Task: estimate the PW91 result for lithium metathioborate (LiBS₂) [#160].
Answer: calculated band gap 1.07 eV

Q: What does DFT (LDA) give for WMoS₃Se [#8]?
A: The calculated smallest direct gap is 1.288 eV.

Task: estimate the DFT (LDA) result for the Al-Ga compound AlGa [#123] (at 2 GPa).
Answer: volume 15.8 Å³/atom

Task: estimate the DFT-PBE result for scandium aluminate (ScAlO₃) [#8] (biaxial ε∥ = +1%, (100) plane).
Answer: longest distance from O to its first shell of neighbours 2.187 Å and strain normal to the (100) plane -1.085 %